Calculated properties

When rock-salt SrSe (-1.2% (001) biaxial strain) is calculated with r²SCAN, the energy relative to the unstrained cell is 3.564 meV/atom and the mean in-plane stress, positive in tension is -1.490 GPa.
We ran TASK on Zn₂SrRbKSe₄ in Cm and found that its mean electron effective mass is 0.55 m_e.
When ZnNi2V2O8 in Cmce is calculated with PBEsol+U (remark: doubtful: it includes the strain energy of another functional's geometry), the energy of mixing from Zn3V2O8 and Ni3V2O8 in the Cmce structure is 1.029 meV/atom.
We ran PET-OMAD-S (machine-learned potential) on TiMgN₂ in Pmmn and found that its volume is 12 Å³/atom.
We ran PBEsol on Y₂KF₇ in Cmmm (remark: doubtful) and found that its hole mass (harmonic mean over directions) is 1.858 m_e.
When TaWTiC₃ in Imm2 is calculated with PBEsol, the lattice constant a is 3.078 Å, the lattice constant b is 4.355 Å, the lattice constant c is 9.240 Å, the density is 12.03 g/cm³ and the mean distance to the nearest neighbour is 2.161 Å.
We ran HSE06 on AlCuPt in Ama2 and found that its formation energy is -0.7 eV/atom.
We ran PBEsol on Zn₂Mg₂CdSe₅ in R3m and found that its calculated smallest direct gap is 1.195 eV.
When CuNb₂Ti₃ in P4/mmm is calculated with HSE06, the calculated band gap is 0.0 eV.
We ran BLYP on CdHg2Zn2Se5 in R3m and found that its calculated band gap is 0.0 eV.
We ran r²SCAN on Sn₅S₄Te in C2/m and found that its formation energy is -0.4 eV/atom.
We ran PBEsol on Ce₂N₂S in P-3m1 and found that its lowest optical phonon at the zone centre (negative if imaginary) is 122.1 cm⁻¹.